Crystal	Space group	Case	Functional	Remark	Result
3C-SiC	F-43m	Li on Si's site, charge -1, 2 unpaired electrons, no free-carrier scattering, 1e20 defects/cm³	r2SCAN + T-matrix and Boltzmann transport	this method missed its lab check on dopants that give free carriers; the defect's scattering is probably a little low; leaves out scattering by the defect's spin or reorientation; may not be converged in the phonon mesh; rough, as its electronic state depends on the k-points	relative decrease in lattice thermal conductivity κL at 300 K 52 %; defect contribution to the thermal resistivity at 300 K 2.1 m K/kW
amorphous In-Ga-Zn oxide (In:Ga:Zn = 3:2:1)	-	O atom (bonded to 1 In and 2 Ga at 1.83 to 2.24 Å), defect-free, quenched sample 8	r2SCAN with semicore states	such values missed their lab check; a learned potential made the glass	electric quadrupole coupling constant C_Q of the O-17 nucleus 4.77 MHz
MoOF4(ads) → MoOF3(ads) + F(ads) on Mo(110) at a Zn precoverage of 14.3 nm⁻²	-	1.12 nm² surface supercell	RPBE//rev-vdW-DF2	DFT didn't follow the whole path; it binds differently on the clean surface	ΔETS relative to the clean surface (gas-phase reference for both) 1.97 eV
bare GaAs(110)	-	F atom (bonded to W; one of 6 alike) of intact adsorbed WF6, coverage 0.74 per nm²	r2SCAN on r2SCAN+rVV10 geometries	less sure, as electrons probably drifted into a level that the hole pulls down	Bader charge of F with the core hole (hole charge included) -0.02 e; change in adsorbate Bader electron population from the ground state to the core-hole state (overestimates electron transfer) 0.29
a-Ta3N5	-	reaction Ta-N + CH3OH → Ta-OCH3 + H-N of one molecule with one Ta-N bond, one typical site with d(Ta–N) = 2.09 Å, CN(attacked Ta) = 5 N, CN(leaving N) = 4 Ta, ∠Ta–N–Ta = 97°, 99° and 148° to this bond	PBE0-D3(BJ) on r2SCAN+rVV10 geometries	a learned potential made the glass; the molecule splits at another bond first; the attacked bond doesn't fully break	calculated band gap Eg of the simulation cell (Γ point, product) 2.98 eV
gaseous SiMe	-	name: methylsilicon	G0W0@ωB97X-D3(BJ)//ωB97X-D3(BJ)	not checked against measurements	binding energy of occupied level 1, counted from the highest, with levels of like energy grouped 7.2 eV; binding energy of occupied level 2, counted from the highest, with levels of like energy grouped 9.6 eV; binding energy of occupied level 3, counted from the highest, with levels of like energy grouped 10.0 eV; binding energy of occupied level 4, counted from the highest, with levels of like energy grouped 14.4 eV; binding energy of occupied level 5, counted from the highest, with levels of like energy grouped 14.6 eV; binding energy of occupied level 6, counted from the highest, with levels of like energy grouped 14.8 eV
CH3 adsorbed on Ir(211) precovered with 1.6 (Cp) per nm²	-	1.82 nm² cell	RPBE//rev-vdW-DF2	the same calculation in rev-vdW-DF2 missed its lab check on clean surfaces; the clean surface's cell may differ in width	adsorption energy relative to that on the clean surface (positive = destabilized) 0.14 eV
a-ZrO2-coated a-Al2O3	-	O atom (bonded to 2 Zr at 1.92 to 1.93 Å with an angle of 151°; 2.9 Å from the defect's centre; 2.9 Å into the amorphous ZrO2 from the interface) at an O vacancy (charge 0; 5.7 Å into the amorphous ZrO2 from the interface) in a stack	HSE06	one small model of the interface; includes a wider rearrangement of the stack	IAO partial charge on O in the ground state -0.71 e
titanium disilicide (TiSi2)	Cmcm	substitutional Re on the Si site (ReSi), most favorable crystallographically distinct site, rich conditions limited only by the pure elements or spontaneous vacancies, no other intermetallics or compounds included	r2SCAN	not checked against measurements	solution energy of Re under Ti-rich conditions, relative to bulk Re 0.57 eV; solution energy of Re under Si-rich conditions, relative to bulk Re 1.27 eV
alpha-quartz germanium oxide	P3121	substitutional B on the Ge site (BGe), spin-polarized, total moment 2 μB at charge state +1 and 1 μB at charge state 0, not the lowest-energy structure but a metastable one at charge state +1	DD-r2SCAN	the same atoms are lower as another defect	charge-state transition level (+1/0) referenced to the VBM 1.51 eV; charge-state transition level (+1/0) under the CBM 6.32 eV
product complex (PC) for IrF6 + CH3SH → Ir(CH3S)F5 + HF (protolysis, gas phase)	-	spin quartet	PW6B95-D3(BJ)//ωB97X-D3(BJ)	not checked against measurements; strong spin-orbit coupling is left out	enthalpy change from the free reactants at 298 K -158.8 kJ mol⁻¹
amorphous 1:3:2 indium-gallium-zinc oxide	-	O atom (bonded to 2 Ga and 1 Zn; 3.64 Å from the defect) at interstitial H (charge -1; as H on metal; nearest metals Zn at 1.7 Å, Zn at 1.7 Å, Ga at 2.6 Å, Ga at 3.0 Å and Zn at 3.6 Å)	r2SCAN	such values missed their lab check; a learned potential made the glass; usually not the lowest form at this charge	electric quadrupole coupling constant C_Q of the O-17 nucleus 4.98 MHz; η (EFG) 0.55
SiO2 on a 4H-SiC(1-100) substrate	-	Si atom (bonded to 4 C at 1.88 to 1.91 Å; 3.7 Å from the defect's centre; 1.9 Å into the 4H-SiC from the interface) at interstitial H (charge -1; 5.5 Å into the 4H-SiC from the interface) in a stack	PBEsol ΔSCF on HSE06 geometries	atoms' shifts narrowly missed their lab check; one small model of the interface; the frozen core made Si's shifts 12% too large in test molecules	Si 2p core-level shift relative to the same atom in the defect-free structure -0.45 eV; initial-state contribution to the Si 2p core-level shift relative to the same atom without the defect -0.44 eV; screening part of the defect-induced Si 2p core-level shift (same atom, with vs. without the defect) -0.01 eV
reaction H2* → 2 H* on Ru/Si-terminated CsCl-type RuSi(110) precovered with 6.2 P per nm²	-	0.97 nm² surface supercell	optB88-vdW//rev-vdW-DF2	the same calculation in rev-vdW-DF2 missed its lab check on clean surfaces' barriers; it binds differently on the clean surface	ΔETS relative to the clean surface (gas-phase reference for both) 0.81 eV
Zr at the Ru/TiN coincidence phase boundary, (0001) plane of Ru against the Ti-terminated (111) plane of TiN	-	one solute per 1.01 nm² of interface, lattice-matched at 16:13 surface cells with a 13.9° twist, mismatch strain of 0.3% and 0.3% taken up by TiN	RPBE	the same calculation in r2SCAN missed its lab check; an idealized interface, with no sites tried inside the TiN; the conductor would break within itself first	change in ideal work of separation per segregant atom, Rice-Wang thermodynamic model, segregant on the Ru fracture surface (negative if embrittling) -1.07 eV
Ni	Fm-3m	in shear on (111) along [1-10], other stresses relaxed	PBEsol	-	linear-elastic shear modulus 84 GPa
HfN	Fm-3m	Y migration by the vacancy mechanism, on Hf's site, paired with a vacancy of Hf	PBEsol on r2SCAN geometries	the same calculation in r2SCAN missed its lab check	activation energy of diffusion at a fixed vacancy concentration 4.80 eV
the aqueous equilibrium [WO2(OH)2(H2O)2] + C7H6O3 ⇌ [WO(C7H4O3)(OH)2(H2O)] + 2 H2O	-	ligand, in any protonation state: salicylate	ωB97M-V/SMD//B3LYP-D4 with 12 explicit outer waters	not checked against measurements, and ωB97M-V/SMD's mean absolute error on binding constants is 2.5 log units	log_10 K (25 °C) 2.3; standard Gibbs energy of reaction (ΔrG°) at 25 °C -13.3 kJ mol⁻¹
amorphous In-Ga-Zn oxide (In:Ga:Zn = 5:1:3)	-	O atom (neighbours Ga at 1.83 Å (which has 4 O), In at 2.08 Å (6 O), In at 2.14 Å (5 O), In at 2.34 Å (6 O); 2.61 Å from the defect) at interstitial H (charge -1; as H on metal; nearest metals In at 2.0 Å, In at 2.0 Å, Zn at 2.6 Å, Zn at 3.0 Å and Ga at 3.2 Å)	LAK ΔSCF on r2SCAN geometries	not checked against measurements; a learned potential made the glass; usually not the lowest form at this charge; without the cell's charged background, about 0.2 eV higher per unit of positive charge	O 1s chemical shift in binding energy, referenced to the average of all O sites in the defect-free film 0.13 eV
ruthenium at the Σ27 (115)[1-10] symmetric tilt grain boundary in fcc Cu	-	substitutional at Cu site, 3.01 solute atoms/nm²	r2SCAN	may depend on the cell's size	nearest-neighbor Ru-Ru distance (shortest) 2.53 Å; minimum Ru-Cu distance 2.64 Å; Bader charge on the ruthenium solute -0.14 e; increase in normal expansion over the pure, solute-free grain boundary 0.03 Å
(10-10)-oriented GaN functionalized with a single NH2 at every surface Ga site and a single H at every surface N site	-	reaction NH2* + H2O2 → OOH* + NH3 (surface group's replacement), 0.99 nm² surface cell	HSE06-D3(BJ)//r2SCAN+rVV10	not checked against measurements	adsorption energy E_ads of the reactant (negative = exothermic) -0.84 eV; energy of the separated products relative to the separated reactants -0.43 eV; overall reaction energy at the most favourable site found (isolated reactants → isolated products) -0.69 eV; energy of the adsorbed products relative to the separated reactants, prior to desorption 0.09 eV
alpha-GeTe	R3m	interstitial Au	r2SCAN+rVV10 with HSE06 band edges	a lower state may be missing; this method missed its lab check	lower limit of the stable charge states -1 e
ZrO2/SiO2 on Si(001)	-	O atom (bonded to 2 Si at 1.65 to 1.66 Å with an angle of 142°; 3.0 Å from the defect's centre; 0.1 Å into the Si from the Si/SiO2 interface at the channel's upper face) at interstitial H (charge 0; spin moment 1 μB; 1.3 Å into the amorphous SiO2 from the Si/SiO2 interface at the channel's upper face) in a stack	HSE06	one small model of the interface	IAO partial charge on O in the ground state -0.89 e
alpha-aluminium oxide	-	substitutional vanadium on the Al site, charge 0, spin 1, about C3 symmetry, nucleus: V with 6 O at 1.94 to 2.03 Å, part of the defect and with the most spin	r2SCAN on HSE06 geometries	-	∫(ρ↑ − ρ↓) dV over the atom's Voronoi cell 1.816 electrons